DFT-r2SCAN predicts that tetragonal AlAu₄Mg₃Sr₂ (P-4m2) has a CIELAB lightness of 86, a CIELAB a* of 2, a CIELAB b* of -1 and a C* of 2.
DFT-r2SCAN gives tetragonal In₃Pd₄Y (P4/mmm) a CIELAB lightness of 74, a CIELAB a* of -5, a CIELAB b* of 3 and a C* of 6.
DFT-r2SCAN predicts that tetragonal Pd₈BaAs₄ (I4/m) has a CIELAB lightness of 78, a CIELAB a* of -1, a CIELAB b* of 14 and a C* of 14.
DFT-r2SCAN gives Nd2BiO2 (I4/mmm) a CIELAB lightness of 53, a CIELAB a* of 45, a CIELAB b* of 7 and a C* of 46.
DFT-r2SCAN predicts that rhombohedral GaZnPt₂Sc₄ (R-3m) has a CIELAB lightness of 63, a CIELAB a* of 4, a CIELAB b* of -4 and a C* of 6.
DFT-r2SCAN predicts that tetragonal Co₅Mn₂V (I4/mmm) has a CIELAB lightness of 82, a CIELAB a* of 2, a CIELAB b* of 0.00 and a C* of 2.
r2SCAN+rVV10 predicts that rhombohedral GaCu₄Te₅ (R3m) has a CIELAB lightness of 48, a CIELAB a* of 11, a CIELAB b* of -4 and a C* of 12.
DFT-r2SCAN gives monoclinic Pt₃PdSi₄ (Pm) a CIELAB lightness of 71, a CIELAB a* of 1, a CIELAB b* of -4 and a C* of 4.
DFT-r2SCAN predicts that AgPtBr2F4 (C2/m) has a CIELAB lightness of 54, a CIELAB a* of 7, a CIELAB b* of 7 and a C* of 10.
r2SCAN+U gives orthorhombic FeCaO₃ (Pnma) a CIELAB lightness of 58, a CIELAB a* of -1, a CIELAB b* of -9 and a C* of 9.
DFT-r2SCAN predicts that trigonal Ga₂Nb₃ZrC₂ (P3m1) has a CIELAB lightness of 75, a CIELAB a* of 0.00, a CIELAB b* of -3 and a C* of 3.
DFT-r2SCAN gives tetragonal InCuPt₂ (P4/mmm) a CIELAB lightness of 80, a CIELAB a* of 0.00, a CIELAB b* of 3 and a C* of 3.
DFT-r2SCAN gives monoclinic PtSr₂Ge₂ (C2/m) a CIELAB lightness of 70, a CIELAB a* of -4, a CIELAB b* of 2 and a C* of 5.
DFT-r2SCAN predicts that Co2TiIn (P4/mmm) has a CIELAB lightness of 77, a CIELAB a* of 5, a CIELAB b* of -1 and a C* of 5.
DFT-r2SCAN gives tetragonal NiCo₅Fe₂ (I4/mmm) a CIELAB lightness of 83, a CIELAB a* of -1, a CIELAB b* of 6 and a C* of 6.
DFT-r2SCAN predicts that orthorhombic Au₃Pd₇Sc₂ (Fmmm) has a CIELAB lightness of 79, a CIELAB a* of 1, a CIELAB b* of 0.00 and a C* of 1.
DFT-r2SCAN gives hexagonal GaAu₂Li₂Ge (P-6m2) a CIELAB lightness of 84, a CIELAB a* of 0.00, a CIELAB b* of 1 and a C* of 1.
r2SCAN+rVV10 gives orthorhombic Tl₂CsBr₄ (Cmcm) a CIELAB lightness of 46, a CIELAB a* of 0.00, a CIELAB b* of 18 and a C* of 18.
DFT-r2SCAN predicts that Y2GaSe (R-3m) has a CIELAB lightness of 71, a CIELAB a* of 4, a CIELAB b* of 13 and a C* of 14.
DFT-r2SCAN gives Y2ZrPt2 (P4/mbm) a CIELAB lightness of 78, a CIELAB a* of -1, a CIELAB b* of 5 and a C* of 5.
DFT-r2SCAN gives monoclinic BiPdMg₃ (P2₁/m) a CIELAB lightness of 80, a CIELAB a* of -2, a CIELAB b* of 3 and a C* of 3.
DFT-r2SCAN predicts that Zr3B4 (Immm) has a CIELAB lightness of 72, a CIELAB a* of 0.00, a CIELAB b* of 0.00 and a C* of 0.00.
DFT-r2SCAN gives La5RuSi2 (Pbam) a CIELAB lightness of 76, a CIELAB a* of 2, a CIELAB b* of -1 and a C* of 2.
r2SCAN+rVV10 predicts that monoclinic RhBa₄I₂Cl (P2/m) has a CIELAB lightness of 57, a CIELAB a* of -1, a CIELAB b* of -3 and a C* of 3.